Computed values

tetragonal Np₂Se₅ (P4₂/nmc), (0 0 1) facet, 10.3 Å thick film by rVV10 (remark: doubtful: the k-mesh, or the interpolation on it, may be too coarse) => net moment 0.95 μB/atom
monoclinic Ag₄Cu₂Ni₃ (Cm) by GGA-PBEsol => energy of formation 0.12 eV/atom
tetragonal AlTa₂W (P4/mmm) by r2SCAN+SOC => density of states within about 0.2 eV of the Fermi level 0.489 states/eV per atom, mean Fermi velocity 3.441 10⁵ m/s
rhombohedral Co₂CuSc₄ (R3̄m), (0001) facet, 14.1 Å thick film by r²SCAN => mean distance to the nearest neighbour 2.656 Å, distance between the film's outermost nuclei 12.57 Å, shortest distance between two atoms 2.634 Å
orthorhombic Ge₂Mo₂TiZr (Pmn2₁) by mBEEF (remark: doubtful: it includes the strain energy of another functional's geometry) => energy of formation -0.57 eV/atom
monoclinic C₈Hf₃NbTa₄ (P2/m), neutral carbon monovacancy (V_C) (next to 3 Hf and 3 Ta), 32-atom host supercell by r²SCAN => mean outward shift of the defect site's first shell of neighbours 0.079 Å, largest shift of a host atom 0.101 Å
orthorhombic InPd₄Sb₃ (Imm2), (0 1 0) facet, 16.8 Å thick film by MS-B86bl (remark: doubtful: it includes the strain energy of another functional's geometry) => surface energy 1.09 J/m2
monoclinic S₅Sc₅Si (C2/m) by HSE => density of states within about 0.4 eV of the Fermi level 0.183 states/eV per atom
rhombohedral AlIn₃N₈Sc₄ (R3m) by MACE-MPA-0 (machine-learned potential) => shear modulus (Hill average) 110.9 GPa, Young's modulus (Hill average) 278.5 GPa, elastic constant C11 366.5 GPa, elastic constant C12 131.1 GPa, elastic constant C13 88.89 GPa, elastic constant C33 363.0 GPa
tetragonal Al₃Nb₅ (I4/mcm), (1 0 1) facet, 6.8 Å thick film by r²SCAN => calculated band gap 0.00 eV
In4NAs3 (P-4m2) by r²SCAN => lattice constant a 4.138 Å, lattice constant c 11.51 Å
monoclinic Ca₃Ga₂P₄ (C2/c), substitutional lead impurity at the gallium site (Pb_Ga), doped with 12.5% lead by HSE => net spin moment of the cell 1 μB, largest spin moment on one atom 0.116 μB
orthorhombic Cu₂GeS₃ (copper germanium sulphide) (Imm2), substitutional gold impurity at the germanium site (Au_Ge), sublattice concentration 1/5 by GGA-PBEsol => density of states within about 0.4 eV of the Fermi level 0.308 states/eV per atom
BaV2F12 (P1), sheet, 1 layer by r2SCAN+rVV10 => energy of formation -3.26 eV/atom
orthorhombic GdInNi₂Pd₂ (Imm2) by r²SCAN (remark: doubtful: the cell and its end members may not have kept one structure) => energy of mixing from GdNi4In and GdPd4In in the F-43m structure 3.567 meV/atom
hexagonal CaGeIn (P6₃/mmc) by SevenNet-l3i5 (machine-learned potential) => bulk modulus 42 GPa